Simulation summary

r²SCAN+D3(BJ)-ATM gives a two-dimensional crystal of YPSe4 (#2) (2-layer) a VBM depth below vacuum of 6.17 eV. r²SCAN+D3(BJ)+SOC gives the (010) Ga5AlN3Sb3 surface (#8) (16.7 Å thin film) a calculated bandgap of 0.81 eV. r2SCAN gives a Re_Mo center (next to 8 W) in TaW3Mo4 (#47) (1/16 substitution) a substitution energy of -0.14 eV. r2SCAN predicts that Sc2GeSe4 (#141) has a cell length a of 7.993 Å and a c-axis length of 11.31 Å. HSE06 predicts that a (101)-oriented film of HfPt2 (t_film ≈ 13 Å, surface ∥ parent {301}_tet, Cu replacing the outermost Pt) has a calculated bandgap of 0.00 eV. PET-OMat-S (machine-learned potential) predicts that Sc6Zr2Ag (#189) has a B0 of 64 GPa. r2SCAN gives the (110) surface of CaLa4Te5 (I4/mmm) (12.7 Å film) a work function Φ of 2.87 eV. r2SCAN gives Al substituting for Ta in M-type GdTaO4 (C2/c) (1 in 4) a net μ_spin per cell of 26 μB and a maximum local spin moment of 6.748 μB. r²SCAN+SOC gives Cu substituting for Ag in Ag2S3 (Fdd2) (1 in 12) a calculated maximum gap around the Fermi energy of 1.364 eV and a calculated energy gap between occupied and unoccupied states of 1.364 eV. PBEsol predicts that a (001) film of LaAlGe2 (about 7 Å thick (on the ordered crystal's own axes)) has a work function Φ of 3.59 eV. LDA predicts that a Pt_Ni center (next to 7 Ni and 5 Ti) in Ti2Ni3 (#63) (Pt doping level: 8.33%) has a N(E) within ~0.4 eV of EF of 0.818 states/eV per atom. r²SCAN+D3(BJ)-ATM gives a two-dimensional crystal of Ca2CdI6 (#12) (1 monolayer) a ΔHf of -1.66 eV/atom. r²SCAN+rVV10 gives the (11-20) surface of Ru4RhNi (P3m1) (4.0 Å film) a work function Φ of 4.52 eV. PBEsol gives In3GaAl4N8 (#81) a calculated maximum gap around the Fermi energy of 1.674 eV and a calculated energy gap between occupied and unoccupied states of 1.674 eV. r²SCAN+rVV10 predicts that a Mo_Zr center in Ba2ScZrO6 (#225) (1/4 substitution) has a degree of spin polarisation around EF of -28.19 %, a net μ_spin per cell of 1.825 μB and a maximum local spin moment of 0.147 μB. r²SCAN+rVV10 predicts that a Sb_Se center (site 2 of 3) in ZrMoSe3Te (#156) (1/12 substitution) has a cell length a of 3.563 Å, a c-axis length of 13.25 Å, an average bond length at the dopant site (3 nearest neighbors) of 2.780 Å and a volume change per atom of 0.989 %. PBEsol predicts that the (10-10) Sc2HfB6 surface (#191) (9.4 Å thin film) has a calculated bandgap of 0.00 eV. r2SCAN predicts that a neutral V_Pd center in PtPdSi (#129) (supercell size: 24 atoms) has a largest displacement of a host atom of 0.138 Å. HSE06 predicts that an In_Ga center in HfTaGaC (#164) (1/8 substitution) has a substitution energy of 0.52 eV. HSEsol+SOC predicts that the (100) IrGa2O6 surface (#58) (9.0 Å thin film) has a work function Φ of 7.58 eV. vdW-DF-C09 predicts that the (100) surface of LaRh2SbAs (P4/nmm) (6.6 Å film) has a N(E) within ~0.2 eV of EF of 0.812 states/eV per atom. r2SCAN predicts that In8AlGaP6Sb4 (#5) has a mean atomic volume of 28.1 Å^3/atom. HSE06 gives a La_Ba center (site 2 of 2) in BaSb (#189) (1/18 substitution) (remark: doubtful: it includes the strain energy of another functional's geometry) a substitution energy of 0.11 eV. r²SCAN+D3(BJ) gives a neutral V_Mo center (site 4 of 5) in WMo8Pt3 (#10) (relative to the pure elements, supercell of 24 atoms) (remark: doubtful: it includes the strain energy of another functional's geometry) an E_form of 2.86 eV. PBEsol gives VNi3RuSi3 (I212121) a calculated density of 7.416 g/cc, a mean nearest-neighbour distance of 2.396 Å, a cell length a of 5.394 Å, a unit cell dimension b of 5.401 Å, a c-axis length of 12.68 Å and an average distance between Ru and its 14 nearest neighbours of 2.654 Å. HISS gives W3ReSe4Te4 (#44) a N(E) within ~0.4 eV of EF of 0.168 states/eV per atom. PBEsol gives the (11-20) surface of BaPdAg2 (R-3m) (9.3 Å film) a N(E) within ~0.2 eV of EF of 0.504 states/eV per atom. optB86b-vdW predicts that a Bi_In center in Ti3InN (#221) (1/8 substitution) (remark: doubtful: it includes the strain energy of another functional's geometry) has a substitution energy of 1.35 eV. r2SCAN gives Ta3NbMo4 (Im-3m) a ΔHf of -0.18 eV/atom. HSE06 predicts that MgRhZn (#107) has a N(E) within ~0.4 eV of EF of 0.220 states/eV per atom. HSE12 predicts that a P_O center (site 1 of 3) in Mg3V2O8 (#64) (1/16 substitution) (remark: doubtful: the step to a band edge, which was taken from another method's bands, may not hold here) has a calculated energy gap between occupied and unoccupied states of 0.087 eV. PBEsol predicts that the (001) YAgS2 surface (#113) (16.3 Å thin film) has a surface formation energy of 0.57 J/m².